Simulation summary

With Eliashberg theory (on r2SCAN's linear response, with PBEsol's spin-orbit correction), we obtain for trigonal Ta2Zr (P-3m1) (spin-orbit: if heavy) an intrinsic coherence length ξ_0 (r²SCAN, SOC-corrected where applicable) of 10 nm, a relative width of the superconducting gap distribution on the Fermi surface in r2SCAN, with any spin-orbit coupling correction of 23 % and a product λ⟨ω²⟩ of EPC constant and mean square phonon frequency in r2SCAN, with any SOC correction of 220 meV².

Calculations on tetragonal TiCu2K2S4 (P42/mcm) with TASK yield a TASK-calculated energy separation between the lowest direct gap and the fundamental gap of 0.11 eV.

With r2SCAN+rVV10, we obtain for trigonal ordered Ga0.5Al0.5GeSi2Te (P3m1) a V/N of 24.6 Å³ per atom.

With r²SCAN, we obtain for trigonal ordered Ga0.5Al0.5N (P3m1) (temperature: 300) a r2SCAN BTE lattice thermal conductivity along c at room temperature of 134.41 W/(m K).

With r²SCAN, we obtain for cubic ordered Mg0.25Zn0.75O (Pm-3m) an optical permittivity ε_opt of 4.32, a lowest zone-centre optical mode frequency of 145 cm⁻¹ and a wavenumber of the highest vibrational mode at the Brillouin zone center with TO–LO splitting of 590 cm⁻¹.

Calculations on BaAg3AlSi (P-6m2) with isotropic Eliashberg theory in PBEsol yield a T_c (isotropic Migdal–Eliashberg) of 3.8 K.

With HSE, we obtain for tetragonal PbCm2S4 (I-42d) a formation energy from the elements of -1.68 eV per atom.

Calculations on HfW24O50 (P3) with r2SCAN+U yield a net magnetic moment μ of 0.00 μB per atom.

Calculations on trigonal ordered Ba0.5Sr0.5Si2 (P-3m1) with r²SCAN yield a shear elastic modulus of 41 GPa and a tensile modulus of 98 GPa.

Calculations on cubic Mo2TiGe (Fm-3m) with GGA-PBEsol yield a V/N of 14.9 Å³ per atom.

With r²SCAN, we obtain for tetragonal TlRh2Zr2Li2Sb (P-4m2) a bulk modulus B_0 of 131 GPa.

Calculations on InP8N14 (Imm2) with HSE yield a formation energy from the elements of -0.40 eV per atom.

With rev-vdW-DF2, we obtain for Sn2AsTe (R-3m) a net magnetic moment μ of 0.00 μB per atom.

Calculations on tetragonal TaK5O4 (P4/nbm) with r²SCAN yield an energy width ΔE of the transparent range above the lowest plasmon resonance of 4.47 eV, a width of the energy window where the principal components of Re ε differ in sign of 1.22 eV, a C* (CIE L*C*h) of 48, a L* of 49, an a* of 2 and a yellowness (b*) of 48.

Calculations on the orthorhombic BeMgF4(111) surface (Cmcm) with r2SCAN+rVV10 yield a surface energy of 0.74 J/m2.

With GGA-PBEsol, we obtain for tetragonal Ga5Cu3Y2 (P4mm) a theoretical energy gap of 0.00 eV.